formula  symmetry  case  theory  remark  result  expt.
Pt₃Cu₃Al₂  R-3m, #166  -  GGA-PBEsol  -  density 12.89 g/cm³; mean nearest-neighbour distance 2.528 Å; unit-cell parameter a 4.154 Å; c-axis length 21.46 Å; average Pt-site bond length (14 nearest neighbors) 2.757 Å  -
La₄Pt₃O₁₀  I4/mmm, #139  -  GGA-PBEsol  -  density 9.328 g/cm³; mean nearest-neighbour distance 2.155 Å; unit-cell parameter a 4.045 Å; c-axis length 28.31 Å; average Pt-site bond length (6 nearest neighbors) 2.059 Å  -
Co₃Ni₅Ge₂Si₂  P3m1, #156  -  GGA-PBEsol  -  density 8.538 g/cm³; mean nearest-neighbour distance 2.318 Å; unit-cell parameter a 3.901 Å; c-axis length 9.911 Å; mean first-shell distance at the Co site 2.517 Å  -
In₅GaN₃As₃  Cm, #8  -  GGA-PBEsol  -  density 6.229 g/cm³; mean nearest-neighbour distance 2.262 Å; unit-cell parameter a 12.75 Å; cell parameter along the b axis 3.858 Å; c-axis length 10.83 Å; β (conventional cell) 114.3 deg  -
SnGeSe2  Pmc21  -  rev-vdW-DF2  -  density 5.725 g/cm³; mean nearest-neighbour distance 2.637 Å; unit-cell parameter a 4.029 Å; cell parameter along the b axis 4.451 Å; c-axis length 11.30 Å; average Se-site bond length (3 nearest neighbors) 2.713 Å  -
NbSi₃C₂Ge₂  Amm2, #38  -  GGA-PBEsol  -  density 4.608 g/cm³; mean nearest-neighbour distance 2.036 Å; unit-cell parameter a 3.675 Å; cell parameter along the b axis 6.126 Å; c-axis length 11.09 Å; average Nb-site bond length (2 nearest neighbors) 2.061 Å  -
Sn3GeO8  Cmmm  -  GGA-PBEsol  -  density 6.708 g/cm³; mean nearest-neighbour distance 1.974 Å  -
WAlN2  Pmm2  -  DFT-LDA  -  density 10.57 g/cm³; mean nearest-neighbour distance 2.108 Å; unit-cell parameter a 2.710 Å; cell parameter along the b axis 2.811 Å; c-axis length 4.921 Å; average Al-site bond length (6 nearest neighbors) 2.110 Å  -
pyrite-type HAlO₂  -  +1.6% axial strain in the [001] direction  r²SCAN  -  density 3.669 g/cm³; mean nearest-neighbour distance 1.372 Å; shortest bond length from O to its first coordination sphere 1.182 Å; largest O–ligand distance in the first coordination shell 1.182 Å; avg. transverse strain εT -0.300 %  unstrained HAlO2 (phase not stated): density 3.01 g/cm³
Mg₃SeTe₂  P3m1, #156  -  GGA-PBE  -  density 3.542 g/cm³; mean nearest-neighbour distance 2.702 Å; unit-cell parameter a 4.477 Å; c-axis length 10.99 Å; average Mg-site bond length (4 nearest neighbors) 2.746 Å  -
Ta3VS10  Pm  at 5 GPa  GGA-PBEsol  -  density 5.100 g/cm³; mean nearest-neighbour distance 2.220 Å; mean first-shell distance at the S site 2.338 Å  -
Ga₄PSb₃  Pmm2, #25  -  r²SCAN  -  density 5.295 g/cm³; mean nearest-neighbour distance 2.514 Å; unit-cell parameter a 4.220 Å; cell parameter along the b axis 8.450 Å; c-axis length 5.937 Å; average Ga-site bond length (4 nearest neighbors) 2.584 Å  -
AsTaCl₈  P2, #3  -  PBE+D3(BJ)  -  density 3.278 g/cm³; mean nearest-neighbour distance 2.314 Å; unit-cell parameter a 6.200 Å; cell parameter along the b axis 7.338 Å; c-axis length 6.347 Å; β (conventional cell) 108.8 deg  -
Ga2AlSb3  P3m1  -  DFT-LDA  -  density 5.230 g/cm³; mean nearest-neighbour distance 2.628 Å; unit-cell parameter a 4.302 Å; c-axis length 10.53 Å; average Sb-site bond length (4 nearest neighbors) 2.634 Å  -
HfZr₃S₈  C2/c, #15  -  GGA-PBEsol  -  density 4.875 g/cm³; mean nearest-neighbour distance 2.507 Å; unit-cell parameter a 7.723 Å; cell parameter along the b axis 25.39 Å; c-axis length 6.217 Å; β (conventional cell) 127.6 deg  -
Mg₄SSe₃  Cm, #8  Cm ordering, 42% unlike pairs  GGA-PBEsol  -  density 3.018 g/cm³; mean nearest-neighbour distance 2.511 Å  -
CaSrCrBiSe₆  F-43m, #216  -  GGA-PBE  -  density 5.029 g/cm³; mean nearest-neighbour distance 2.729 Å; unit-cell parameter a 10.44 Å; average Ca-site bond length (12 nearest neighbors) 3.696 Å  -
A15 V₃Ga  -  +0.75% axial strain in the [001] direction  GGA-PBE  -  density 6.722 g/cm³; mean nearest-neighbour distance 2.455 Å; shortest bond length from V to its first coordination sphere 2.368 Å; largest V–ligand distance in the first coordination shell 2.952 Å; avg. transverse strain εT -0.257 %  unstrained V3Ga (Pm-3n): density 6.64 g/cm³ (x-ray lattice parameters)
CsRbZrCl6  F-43m  +1.6% uniaxial strain along [110]  GGA-PBE  -  density 2.889 g/cm³; mean nearest-neighbour distance 2.764 Å; shortest bond length from Cs to its first coordination sphere 3.744 Å; largest Cs–ligand distance in the first coordination shell 3.811 Å; avg. transverse strain εT -0.429 %  -
MnMoB₂  I-4m2, #119  -  GGA-PBEsol  -  density 7.811 g/cm³; mean nearest-neighbour distance 2.014 Å; unit-cell parameter a 3.035 Å; c-axis length 15.93 Å; average Mn-site bond length (7 nearest neighbors) 2.172 Å  -
Na₂Mn₃VO₈  R-3m, #166  -  GGA-PBEsol  -  density 4.325 g/cm³; mean nearest-neighbour distance 1.970 Å; unit-cell parameter a 5.939 Å; c-axis length 14.70 Å; average Na-site bond length (4 nearest neighbors) 2.118 Å  -
Ag₂Cl  P-3m1, #164  -  GGA-PBE  -  density 6.958 g/cm³; mean nearest-neighbour distance 2.796 Å; unit-cell parameter a 3.376 Å; c-axis length 6.075 Å; average Cl-site bond length (6 nearest neighbors) 2.796 Å  -
Pb₂AlNbO₆  Pmm2, #25  -  r²SCAN  -  density 8.502 g/cm³; mean nearest-neighbour distance 2.030 Å; unit-cell parameter a 3.931 Å; cell parameter along the b axis 7.815 Å; c-axis length 4.007 Å; average Al-site bond length (5 nearest neighbors) 1.943 Å  -
fluorite-type PtAl₂  Fm-3m, #225  -1% (001) biaxial strain  GGA-PBE  -  density 7.932 g/cm³; mean nearest-neighbour distance 2.568 Å; shortest bond length from Al to its first coordination sphere 2.568 Å; largest Al–ligand distance in the first coordination shell 2.568 Å; out-of-plane strain normal to (001) 1.280 %  unstrained PtAl2 (Fm-3m): density 7.963 g/cm³ (X-ray)
Ga₃B₃N₅P  P-6m2, #187  -  rev-vdW-DF2  -  density 3.462 g/cm³; mean nearest-neighbour distance 1.753 Å; unit-cell parameter a 3.036 Å; c-axis length 20.59 Å; average Ga-site bond length (3 nearest neighbors) 1.753 Å  -
SrPbNb2O6  P4/mmm  -  r²SCAN  -  density 7.217 g/cm³; mean nearest-neighbour distance 2.185 Å; unit-cell parameter a 4.043 Å; c-axis length 8.118 Å; average Nb-site bond length (6 nearest neighbors) 2.024 Å  -
La₂YAlO₆  P3m1, #156  -  GGA-PBEsol  -  density 5.931 g/cm³; mean nearest-neighbour distance 2.186 Å; unit-cell parameter a 3.699 Å; c-axis length 11.57 Å; average Al-site bond length (4 nearest neighbors) 2.053 Å  -
Pb₃La₃TlGa₂  P3, #143  -  GGA-PBE  -  density 8.727 g/cm³; mean nearest-neighbour distance 3.024 Å; unit-cell parameter a 8.110 Å; c-axis length 4.617 Å; average Pb-site bond length (12 nearest neighbors) 3.461 Å  -
FeRh₂Pd  P4mm, #99  -  GGA-PBE  -  density 10.92 g/cm³; mean nearest-neighbour distance 2.655 Å; unit-cell parameter a 2.718 Å; c-axis length 7.579 Å; average Rh-site bond length (12 nearest neighbors) 2.711 Å  -
CuAg₂TeS₃Br  Cm, #8  -  GGA-PBE  -  density 4.951 g/cm³; mean nearest-neighbour distance 2.411 Å; unit-cell parameter a 8.863 Å; cell parameter along the b axis 7.548 Å; c-axis length 5.871 Å; β (conventional cell) 95.37 deg  -
MgGdFe₄  F-43m, #216  -  GGA-PBEsol  not the ground state  density 7.825 g/cm³; mean nearest-neighbour distance 2.615 Å; unit-cell parameter a 7.005 Å; average Fe-site bond length (6 nearest neighbors) 2.477 Å  -
SrAl2TiO6  I-42m  -  r²SCAN  -  density 4.794 g/cm³; mean nearest-neighbour distance 1.956 Å; unit-cell parameter a 5.204 Å; c-axis length 7.301 Å; average Ti-site bond length (4 nearest neighbors) 1.988 Å  -